First-principles data

r2SCAN+rVV10//rev-vdW-DF2 run on cyclo[C(CH₂CH₃)CH₂CH₂CH₂CH₂CH₂] surface species on molybdenum (321) (remark: the same calculation in rev-vdW-DF2 missed its lab check) finished: formation energy (against CH4(g) and H2(g)) = 4.81 eV
r2SCAN+rVV10 run on Co(0001) with one in four surface atoms substituted by Ni (remark: the added element's arrangement is assumed) finished: work function = 5.0 eV